(110)-oriented Ti3NbRu4 surface [P4/mmm], film thickness 8.7 Å
functional: r²SCAN
mean nearest-neighbour distance: 2.587 Å
film thickness measured between the outermost atomic centers: 6.865 Å
smallest interatomic separation: 2.486 Å

(001)-oriented Pd3AuCu surface [C2/c], film thickness 6.7 Å
functional: r²SCAN
mean nearest-neighbour distance: 2.697 Å
film thickness measured between the outermost atomic centers: 4.634 Å
smallest interatomic separation: 2.655 Å

Ru2CoCuAl4, (110)-oriented film, thickness ~8 Å, Ir replacing the outermost Al atoms
functional: PBEsol
mean nearest-neighbour distance: 2.474 Å
thickness between the outermost atoms: 6.969 Å
nearest-neighbour distance from a substitution site to the rest of the slab: 2.412 Å

Rh4NiZn, (100)-oriented film, approximately 13 Å thick, indexed in the ordered unit cell, with Co on the outermost Ni sites
functional: PBEsol
mean nearest-neighbour distance: 2.582 Å
thickness between the outermost atoms: 11.17 Å
nearest-neighbour distance from a substitution site to the rest of the slab: 2.542 Å

(10-10)-oriented Na6OTe2 surface [P-3m1], film thickness 11.8 Å
functional: HSE06
mean nearest-neighbour distance: 2.481 Å
film thickness measured between the outermost atomic centers: 9.782 Å
smallest interatomic separation: 2.216 Å

TaW6, (10-10)-oriented film, ~10 Å thick ({541} of the parent cubic lattice), outermost W replaced by Re
functional: PBEsol
mean nearest-neighbour distance: 2.638 Å
thickness between the outermost atoms: 9.268 Å
nearest-neighbour distance from a substitution site to the rest of the slab: 2.481 Å

Hf2S2SeTe [Pm], free-standing 2D crystal, 1 layer thick
functional: r²SCAN+D3(BJ)
mean nearest-neighbour distance: 2.612 Å
thickness between the outermost atoms: 3.456 Å
lattice constant a: 3.745 Å
b lattice parameter: 6.456 Å

(10-10)-oriented Ti6PtGe2 surface [P-62m], film thickness 6.2 Å
functional: r²SCAN
mean nearest-neighbour distance: 2.615 Å
film thickness measured between the outermost atomic centers: 4.622 Å
smallest interatomic separation: 2.538 Å

(111)-oriented Rb2WBr6 surface [Fm-3m], film thickness 11.9 Å
functional: r²SCAN
mean nearest-neighbour distance: 2.774 Å
film thickness measured between the outermost atomic centers: 9.009 Å
smallest interatomic separation: 2.528 Å

(010)-oriented Sr6S5Se surface [C2/m], film thickness 6.4 Å
functional: HSE06
mean nearest-neighbour distance: 2.973 Å
film thickness measured between the outermost atomic centers: 4.197 Å
smallest interatomic separation: 2.934 Å

(10-10)-oriented CdZn2Se3 surface [P31m], film thickness 6.1 Å
functional: HSE06
mean nearest-neighbour distance: 2.449 Å
film thickness measured between the outermost atomic centers: 4.310 Å
smallest interatomic separation: 2.389 Å

(010)-oriented La2PtSi2 surface [C2/m], film thickness 8.6 Å
functional: PBEsol
mean nearest-neighbour distance: 2.624 Å
film thickness measured between the outermost atomic centers: 6.679 Å
smallest interatomic separation: 2.335 Å

Ga2SeS [R3m], free-standing 2D crystal, thickness of 2 layers
functional: r²SCAN+D3(BJ)
mean nearest-neighbour distance: 2.393 Å
thickness between the outermost atoms: 12.60 Å
average interlayer distance d: 7.931 Å

(010)-oriented SrInSn4 surface [Immm], film thickness 14.0 Å
functional: PBEsol
mean nearest-neighbour distance: 3.066 Å
film thickness measured between the outermost atomic centers: 13.58 Å
smallest interatomic separation: 2.959 Å

(311)-oriented Cu3Au-type TiIr3 surface, film thickness 5.8 Å
functional: r²SCAN
mean nearest-neighbour distance: 2.605 Å
film thickness measured between the outermost atomic centers: 4.364 Å
smallest interatomic separation: 2.583 Å

(0001)-oriented CdO surface [P63/mmc], film thickness 9.5 Å
functional: HSE06
mean nearest-neighbour distance: 2.227 Å
film thickness measured between the outermost atomic centers: 7.137 Å
smallest interatomic separation: 2.227 Å